InP in #216, coherent twin boundary on (111), rotational twin, ε_zz = +3% (z normal to the twin plane), with the work term at that fixed stress included / r2SCAN (remark: not checked against measurements) / planar fault energy 7.0 mJ/m²
S-doped InP (F-43m, 7.3×10²⁰ cm⁻³, 3.7% of P sites substituted), neutral dopant repeated periodically, cell clamped at the dopant-free r2SCAN+rVV10 lattice, SO coupling ignored / TASK on r2SCAN geometries (remark: not checked against measurements) / rms electron–impurity matrix element times supercell volume at momentum transfer 0.62 Å⁻¹, 0.83 eV from the band edge 140 eV Å³
a-In–Ga–Zn–O with cation ratio In:Ga:Zn = 5:1:6, O atom (bonded to 3 In and 1 Zn; 3.49 Å from the defect) at an O vacancy holding two H (charge 0; as two H on metals; the missing O was bonded to 1 In, 1 Ga and 1 Zn; nearest metals Zn at 1.9 Å, Ga at 1.9 Å, In at 2.3 Å, Zn at 3.4 Å and Zn at 3.5 Å) / LAK on r2SCAN geometries (remark: such values missed their lab check; a learned potential made the glass) / C_Q (e²qQ/h) of ¹⁷O -2.82 MHz
interstitial H2 molecule in a-GaZnO with Ga:Zn = 1:2, void-adjacent site average / HSE06 + transition-state theory with r2SCAN prefactors (remark: a learned potential made the glass; not checked against measurements) / log10 of the per-second rate, lowest barrier, for H2 → metal-site H + hydroxyl at charge 0 and 100 °C 5.9 / log10 of the per-second rate, lowest barrier, for H2 → metal-site H + hydroxyl at charge 0 and 250 °C 7.5 / log10 of the per-second rate, lowest barrier, for H2 → metal-site H + hydroxyl at charge 0 and 400 °C 8.4
insertion channel of the gas-phase SiCl2 + BBr3 reaction leading to BBr2SiBrCl2 / ωB97M-V//ωB97X-D3(BJ) / enthalpy change of the reaction at 298 K -145.2 kJ/mol / reaction Gibbs free energy (T = 100 °C, p = 1 bar) -86.5 kJ/mol / reaction Gibbs free energy (T = 200 °C, p = 1 bar) -69.7 kJ/mol / reaction Gibbs free energy (T = 300 °C, p = 1 bar) -52.8 kJ/mol / reaction Gibbs free energy (T = 400 °C, p = 1 bar) -36.0 kJ/mol
amorphous InGaZnO4 generated with a cooling rate of 270 K/ps, O atom (bonded to 3 In at 2.11 to 2.13 Å), defect-free, melt-quenched sample 5 / r2SCAN (remark: such values missed their lab check; a learned potential made the glass) / C_Q (e²qQ/h) of ¹⁷O 5.71 MHz / asymmetry parameter of the nuclear quadrupole interaction 0.10
gaseous VCl3I, name: trichloroiodovanadium / ωB97X-D3(BJ) / center–ligand internuclear distance R(V–Cl) 2.119 Å / V–I separation 2.458 Å / minimum bond angle θ(Cl–V–Cl) 107 degrees / ∠(Cl–V–Cl)_max 113 degrees / smallest Cl–V–I bond angle 107 degrees / largest Cl–V–I bond angle 109 degrees
rutile TiO2 with 1 Ti replaced by Y and 1 by P in a supercell of 8 formula units, energetically most favorable arrangement found, stress-free (P1), referred to the ideal rutile cell with a ≤ b / PBEsol (remark: the same calculation in r2SCAN+rVV10 missed its lab check; the cell is polar, so this may be a frozen ferroelectric's response; undoped rutile TiO2 comes out much too soft) / ω_soft (E ∥ a) 84 1/cm / frequency of the b-polarised soft phonon 84 1/cm / c-axis soft-mode frequency 185 1/cm / ratio of the soft-mode dielectric strength to the ionic permittivity along a 0.11 / proportion of the ionic dielectric response along b arising from the soft phonon 0.16 / soft-mode fraction of the ionic dielectric tensor component ε_ion,cc 0.22
aqueous cleavage of the Sn-O bond of Sn(CH3)(OH)2-OSn(OH)2CH3 (a cluster model of a tin-oxo resist) by H2O2 (keeping its O-O bond), 1 M etchant, 3 more waters treated explicitly, bond from the metal to the incoming group forms first / ωB97M-V/SMD//B3LYP-D4 (remark: this method missed its lab check; includes the metal's uptake of water; the metal may hold too few waters; forms with a further bridge, which can be much lower, were left out) / complexation free energy at 25 °C (reactant complex minus separated reactants) -4.2 kJ/mol / first transition-state Gibbs energy referenced to infinitely separated reactants (tin–oxygen bond formation and 2 hydrogen transfers, 25 °C) 7.6 kJ/mol / G_rel of the 1st intermediate (intact bond, new metal-bound group other than H2O, T = 25 °C, referenced to separated reactants) -8.1 kJ/mol / Gibbs free energy of TS2 (2 H transfers) relative to the separated reactants at 25 °C 21.4 kJ/mol / second-intermediate free energy referenced to the free reactants (bond not yet broken, entering group other than water bonded to the metal, 25 °C) 0.1 kJ/mol / free energy of the third transition state (Sn-O bond breaking) with respect to the isolated reactants at 25 °C 16.3 kJ/mol
Rh self-diffusion along the coincidence interface of Rh(111) with Si-terminated 3C-SiC(111), domain-matched at 4:3 surface unit cells, 30° twist, SiC carrying strains of 0.7% and 0.7% / PBEsol (remark: the same calculation in r2SCAN missed its lab check; an idealized interface; metastable, as the host can rebuild around the defect; may depend on the cell's width) / activation energy in the easiest direction minus the bulk value -0.72 eV
anatase polymorph of TiO2 with substitution of 1 Ti by P and 1 O by N in every 8 formula units, lowest in energy of the arrangements tried, relaxed to σ_ij = 0, P1 space group, ideal anatase frame with a ≤ b, one domain, fixed-strain response at 0 K / PBEsol (remark: the same calculation in r2SCAN+rVV10 missed its lab check; the cell is polar, so this may be a frozen ferroelectric's response) / average static dielectric constant 42.3 / static k-value in the a direction 51.6 / static relative permittivity along the b axis 52.5 / c-axis static dielectric constant 22.7
orthorhombic Ta3N5, Mg_i center / DD-RSH-CAM + a hydrogenic model with r2SCAN's band mass (remark: a lower state may be missing; this method missed its lab check) / (2+/+) charge transition level above the VBM 2.29 eV / (2+/+) charge transition level below the CBM 0.01 eV / (+/0) charge transition level above the VBM 2.30 eV / (+/0) charge transition level below the CBM 0.00 eV
clean Mo(110), surface Mo atom (bonded to 10 Mo, and to Si of the adsorbate; 0.1 Å above the adsorbate-free surface's top heavy atom) beside the adsorbed product of the step SiH3(NiPr2) → SiH3* + NiPr2*, surface coverage 0.89 nm⁻² / PBEsol ΔSCF on r2SCAN+rVV10 geometries (remark: its lab check passed, but had no case like this; the product may have lower forms) / molybdenum 3d5/2 electron binding energy below the Fermi level after calibration against a single experimental peak 227.65 eV / ΔBE(Mo 3d5/2) vs. the substrate peak -0.24 eV
amorphous In-Ga-Zn oxide (In:Ga:Zn = 4:2:3), O atom (bonded to 2 In, 1 Ga and 1 Zn; 2.33 Å from the defect) at an O vacancy (charge +2; the missing O was bonded to 2 In, 1 Ga and 1 Zn; nearest metals Zn at 2.0 Å, In at 2.2 Å, Ga at 2.3 Å, In at 2.6 Å and Zn at 3.1 Å) / r2SCAN (remark: such values missed their lab check; a learned potential made the glass) / C_Q (e²qQ/h) of ¹⁷O -2.95 MHz / asymmetry parameter of the nuclear quadrupole interaction 0.34
isolated neutral O–O atom pair, ΔE = E_pair − ΣE_atom, lowest electronic state identified / scalar-relativistic r2SCAN (remark: not checked against measurements) / energy relative to the separated atoms at R = 0.8 Å 13.88 eV / energy relative to the separated atoms at R = 0.9 Å 2.530 eV / energy relative to the separated atoms at R = 1 Å -2.857 eV / energy relative to the separated atoms at R = 1.1 Å -5.076 eV
CH3 on CsCl-type RuSi(110) with mixed Ru/Si termination, lateral cell area: 0.97 nm² / optB88-vdW//rev-vdW-DF2 (remark: not checked against measurements) / average E_ads at 10.3 adsorbates/nm², negative for exothermic adsorption -1.56 eV
gaseous Co(OAc)⁺, quartet, cation of: (acetato)cobalt / ωB97X-D3(BJ) / center–ligand internuclear distance R(Co–O) 1.921 Å / O–Co–O interatomic angle 68 degrees
an interstitial O2 molecule in amorphous In-Ga-Zn oxide (In:Ga:Zn = 2:3:1), at a site beside a void where it rests at charge 0 as a triplet O2 molecule, with O bonded to no metal, and O bonded to no metal / r2SCAN (remark: a learned potential made the glass; not checked against measurements, and a related check on crystals missed; one site in one model) / correlation energy U including structural relaxation -0.01 eV
RhAl in Pm-3m, N trapped at a vacancy of Al / r2SCAN (remark: not checked against measurements) / log₁₀(N_vac/N_host) for a trapped N fraction of 0.5 at T = 100 °C -2.9 / log₁₀(N_vac/N_host) for a trapped N fraction of 0.5 at T = 400 °C -1.9 / log₁₀(N_vac/N_host) for a trapped N fraction of 0.5 at T = 800 °C -1.5
Si, Fe_i-In_Si pair, charge 0, spin 3/2, about C2v symmetry, nucleus: Si with 3 Si at 2.33 to 2.34 Å, 1 Fe at 2.45 Å and 1 In at 2.62 Å, 2.45 Å from the atom with the most spin, mean of 2 alike / DD-PBE0 on HSE06 geometries (remark: the isotropic part lacks core polarization) / ²⁹Si isotropic hf coupling (A_xx + A_yy + A_zz)/3 -0.78 MHz / axial component b of the ²⁹Si hyperfine tensor (A∥ = a + 2b) -2.79 MHz
substitutional fluorine impurity (F_O) in amorphous In-Ga-Zn-O of composition In:Ga:Zn = 2:2:1, averaged across sites / HSE06 (relaxed in HSE06) (remark: a learned potential made the glass; not checked against measurements; some sites trap no further electrons; some of its traps are shallow in r2SCAN, and may ionise in a larger cell) / (+/-) charge transition level below the CBM -0.64 eV
Ru in #194, jump of one solute Re atom into a neighboring Ru vacancy, jump vector (1, 1, 0) in fractional coordinates, jump length 2.7 Å / LAK + a wind-force scattering model (remark: the same calculation in r2SCAN missed its lab check; its sign is often wrong in transition metals) / wind effective charge–resistivity product K for current along the hop direction (negative if the atom is pushed with the electrons) 194 micro-ohm cm
a-In–Ga–Zn–O with cation ratio In:Ga:Zn = 1:1:2, O atom (bonded to 1 In, 1 Ga and 2 Zn; 2.62 Å from the defect) at interstitial H (charge -1; as H on metal; nearest metals Zn at 1.7 Å, Zn at 1.8 Å, Ga at 2.2 Å, Zn at 2.9 Å and Zn at 3.1 Å) / r2SCAN (remark: such values missed their lab check; a learned potential made the glass; usually not the lowest form at this charge; includes a lasting rearrangement of the glass) / C_Q (e²qQ/h) of ¹⁷O 3.38 MHz / asymmetry parameter of the nuclear quadrupole interaction 0.20
HfO2 in #29, W_i center / r2SCAN (remark: the spin is unsure; a lower state may be missing) / number of unpaired electrons in the +6 charge state 0.0 / number of unpaired electrons in the +5 charge state 1 / number of unpaired electrons in the +4 charge state 2 / number of unpaired electrons in the +3 charge state 3 / number of unpaired electrons in the +2 charge state 0.0 / number of unpaired electrons in the +1 charge state 1
amorphous Si3N4 with 4.3 NH2 and 4.3 NH per nm², reaction N-H* + HfCl4 → N-HfCl3* + HCl at a full inhibitor layer of benzenethiol (bound by PhSH + NH2* → C6H5S* + NH3; 3.4 per nm²), 1.16 nm² cell, gas at 10 Pa / transition-state theory on optB88-vdW//r2SCAN+rVV10 (remark: not checked against measurements; its edge-sharing tetrahedra may be unusually reactive; one patch of a glass that a learned potential made; the slab has a lower form; with estimated vibrations) / base-10 logarithm of the per-site net rate in s⁻¹ at 150 °C, assuming no competing reactions -15.6 / base-10 logarithm of the per-site net rate in s⁻¹ at 250 °C, assuming no competing reactions -12.9 / base-10 logarithm of the per-site net rate in s⁻¹ at 350 °C, assuming no competing reactions -11.1
periodic (111) heterostructure of alternating B1-phase MgO and BeO layers, 2 and 1 cation planes in turn, stress-free, space group Pc, pseudocubic axes a ≤ b ≤ c / r2SCAN+rVV10 (remark: not checked against measurements; the rock-salt cell is probably only metastable; the rock-salt cell is far from its ideal form; functionals give different space groups) / lattice parameter a 4.178 Å / unit-cell dimension b 4.178 Å / c-axis length 4.190 Å / formula unit volume V_fu 18.27 Å3 / largest departure of a unit-cell angle from 90° 2.7 degrees
gaseous Al(NEt2)3, name: tris(diethylamido)aluminium / ωB97M-V//ωB97X-D3(BJ) (remark: not checked against measurements) / adiabatic ionization energy (AIE) 7.09 eV
non-crystalline Ga-Zn oxide of metal composition Ga:Zn = 5:1, O atom (neighbours Ga at 1.82 Å (which has 3 O), Ga at 1.86 Å (4 O), Ga at 2.35 Å (5 O); 2.84 Å from the defect) at an O vacancy holding one H (charge 0; as H on metal; the missing O was bonded to 3 Ga and 1 Zn; nearest metals Ga at 1.6 Å, Ga at 1.9 Å, Ga at 2.3 Å, Zn at 2.7 Å and Ga at 3.4 Å) / HSE06 on r2SCAN geometries (remark: a learned potential made the glass; this form is never the stable one in HSE06) / spin-up minus spin-down s-electron count in the atomic PAW sphere 0.008 electrons / p-orbital spin population in the atom's PAW sphere 0.101 electrons
solid W(C7H7O2)(allyl)(CO)2 (C7H7O2 has SMILES COC([O-])=C1C=CC=C1), molecular solid in C2/c, primitive cell of 4 formula units, assumed to pack like the corresponding molybdenum compound / r2SCAN+rVV10//rev-vdW-DF2 (remark: the same calculation in rev-vdW-DF2 missed its lab check on differences between like compounds) / energy of sublimation in the static-lattice approximation 131.9 kJ/mol / heat of sublimation at 298 K (approximated as static energy − 2RT) 126.9 kJ/mol
Cu2Al3 in #164, Al_i center / LAK + defect scattering theory (remark: not checked against measurements) / average residual resistivity per at.% over crystal directions, dilute limit 7.41 μΩ cm per at.%
gas-phase dissociative ionization e⁻ + Se(NH2)(OiPr) → Se(NH2) + OiPr⁺ (rearranged) + 2 e⁻ / B2GP-PLYP-D3(BJ)//ωB97X-D3(BJ) (remark: not checked against measurements) / thermochemical threshold E_th(0 K) 7.89 eV
anti-NiAs-type RhB, (10-10) single crystal, in-plane transport perpendicular to [-12-10], fully diffuse surface scattering (p = 0) / r2SCAN + a Boltzmann size-effect model (remark: not checked against measurements; its bulk resistivity comes from a calculation that missed its lab check) / 295 K resistivity of a square nanowire, 5 nm × 5 nm cross-section 23.9 micro-ohm cm / 295 K resistivity of a square nanowire, 10 nm × 10 nm cross-section 15.1 micro-ohm cm / 295 K resistivity of a square nanowire, 20 nm × 20 nm cross-section 10.4 micro-ohm cm